Task: estimate the M05-2X result for CsNaS₂ (Imm2, orthorhombic).
Answer: computed min. direct gap 4.763 eV